Calculated properties

Within SevenNet-0 (machine-learned potential), a neutral missing Ag atom (VAg) (next to 6 Ag and 8 Sc) in Sc6Ag5Cu [Immm] (relative to the pure elements, supercell of 24 atoms) is found to have an energy of formation of 1.12 eV.
A neutral La-on-Nb antisite in La2NbO5 [I4/m] (32-atom cell, from the pure elements) was studied in SevenNet-l3i5 (machine-learned potential), where its energy of formation equals -0.27 eV.
Within SevenNet-0 (machine-learned potential), the neutral Zn self-interstitial (Zn_i) in Mg3ZnO4 [C2/m] (relative to the pure elements, supercell of 32 atoms) is found to have an energy of formation of 4.34 eV.
A neutral missing Sc atom (VSc) (14-fold site) in Sc4Au3Ge [R-3m] (relative to the pure elements, supercell of 32 atoms) was studied in DFT-r2SCAN, where its energy of formation equals 1.76 eV.
Within DFT-r2SCAN, a neutral Sn antisite on the Al site (SnAl) in La3CoAl3Sn2 [P31m] (relative to the pure elements, supercell of 27 atoms) is found to have an energy of formation of -0.27 eV.
Within DFT-PBEsol, a neutral missing Ca atom (Va_Ca) in Ca2TiVO6 [C2/m] (relative to the pure elements, supercell of 40 atoms) (remark: doubtful) is found to have an energy of formation of 4.97 eV.
A neutral O vacancy in BaInTeO6 [P312] (27-atom cell, from the pure elements) was studied in DFT-PBEsol, where its energy of formation equals -0.69 eV.
Within DFT-r2SCAN, a neutral missing Bi atom (VBi) in ScBi2S4Br [C2/m] (relative to the pure elements, supercell of 48 atoms) is found to have an energy of formation of 4.48 eV.
A neutral missing P atom (VP) (3-fold site) in BaAgInP2 [C2/m] (relative to the pure elements, supercell of 30 atoms) was studied in DFT-r2SCAN (remark: doubtful), where its energy of formation equals 1.44 eV.
Within DFT-r2SCAN, a neutral Ga vacancy (site 2 of 3) in YCu6Ga6 [C2/m] (26-atom cell, from the pure elements) is found to have an energy of formation of 1.45 eV.
Within r2SCAN+rVV10, a neutral H interstitial (H_i) in Ge2OF4 [Cc] (relative to the pure elements, supercell of 28 atoms) is found to have an energy of formation of 0.69 eV.
Within SG4, the neutral Al self-interstitial (Al_i) in NbPd5Al [P4/mmm] (relative to the pure elements, supercell of 28 atoms) (remark: doubtful: it includes the strain energy of another functional's geometry) is found to have an energy of formation of -0.78 eV.
Within r2SCAN+D4, a neutral missing Se atom (VSe) (site 1 of 4) in Cd3ZnSe4 [Pm] (relative to the pure elements, supercell of 32 atoms) (remark: doubtful: it includes the strain energy of another functional's geometry) is found to have an energy of formation of 3.00 eV.
A neutral H interstitial (H_i) in CdZn7SeTe7 [Pm] (relative to the pure elements, supercell of 32 atoms) was studied in DFT-HSE06 (remark: doubtful: it includes the strain energy of another functional's geometry), where its energy of formation equals 2.51 eV.
A neutral missing Ti atom (VTi) (site 4 of 4) in Ti4WAl2C3 [R3m] (relative to the pure elements, supercell of 40 atoms) was studied in DFT-PBEsol, where its energy of formation equals 5.48 eV.
Within WC, a neutral F interstitial in Ba2H3I [P-3m1] (24-atom cell, from the pure elements) (remark: doubtful: it includes the strain energy of another functional's geometry) is found to have an energy of formation of -2.71 eV.
Within DFT-HSE06, a neutral Al antisite on the Te site (AlTe) (site 2 of 2) in SrAl2Te4 [Cccm] (relative to the pure elements, supercell of 28 atoms) (remark: doubtful: it includes the strain energy of another functional's geometry) is found to have an energy of formation of 4.02 eV.
Within DFT-r2SCAN, a neutral B vacancy (site 1 of 2) in InB4Sb5 [Cm] (30-atom cell, from the pure elements) is found to have an energy of formation of -0.34 eV.
A neutral Y vacancy in Y2VIr3 [R-3m] (24-atom cell, from the pure elements) was studied in DFT-PBEsol, where its energy of formation equals 3.55 eV.
Within DFT-HSE06, a neutral missing W atom (VW) (site 2 of 2) in TaW2CrN4 [P1] (relative to the pure elements, supercell of 32 atoms) (remark: doubtful: it includes the strain energy of another functional's geometry) is found to have an energy of formation of -1.29 eV.
Within DFT-HSE06, a neutral C interstitial (C_i) in D019 Co3Pt [P6_3/mmc] (relative to the pure elements, supercell of 24 atoms) (remark: doubtful: it includes the strain energy of another functional's geometry) is found to have an energy of formation of 0.59 eV.
The neutral F self-interstitial (F_i) in NaSr3Be3B3O9F4 [R3m] (relative to the pure elements, supercell of 46 atoms) was studied in DFT-PBEsol, where its energy of formation equals -0.61 eV.
A neutral Sc-on-In antisite (12-fold site) in ScAuIn5 [P4/mmm] (28-atom cell, from the pure elements) was studied in mBEEF (remark: doubtful: it includes the strain energy of another functional's geometry), where its energy of formation equals -1.19 eV.
A neutral missing P atom (VP) (site 4 of 6) in GaAl4BP6 [P1] (relative to the pure elements, supercell of 24 atoms) was studied in DFT-PBEsol, where its energy of formation equals 3.14 eV.
A neutral Zr vacancy in CuZrBr6 [C2] (32-atom cell, from the pure elements) was studied in r2SCAN+D3(BJ)-ATM (remark: doubtful: it includes the strain energy of another functional's geometry), where its energy of formation equals 9.85 eV.
Within DFT-PBEsol, a neutral W antisite on the Cu site (WCu) in WPt2Cu [P4/mmm] (relative to the pure elements, supercell of 32 atoms) is found to have an energy of formation of 1.28 eV.
Within PET-OMat-S (machine-learned potential), a neutral Na-on-Mg antisite in NaMgIrH6 [F-43m] (36-atom cell, from the pure elements) is found to have an energy of formation of 0.47 eV.
A neutral Al antisite on the Ga site (AlGa) (site 3 of 3) in In2Ga3AlSb6 [Pm] (relative to the pure elements, supercell of 24 atoms) was studied in DFT-r2SCAN, where its energy of formation equals -0.09 eV.
Within DFT-PBEsol, the neutral O self-interstitial (O_i) in K4ThO4 [C2/m] (relative to the pure elements, supercell of 27 atoms) is found to have an energy of formation of 0.03 eV.
Within DFT-r2SCAN, a neutral Cu-on-P antisite in K3Cu3P2 [R-3m] (32-atom cell, from the pure elements) is found to have an energy of formation of 3.71 eV.
Within r2SCAN+rVV10, a neutral missing Zr atom (VZr) in Zr3MnAl3Si2 [P-62m] (relative to the pure elements, supercell of 27 atoms) is found to have an energy of formation of 2.49 eV.
Within DFT-HSE06, a neutral Rb vacancy (6-fold site) in Rb4PbBr6 [R-3c] (44-atom cell, from the pure elements) (remark: doubtful: it includes the strain energy of another functional's geometry) is found to have an energy of formation of 4.37 eV.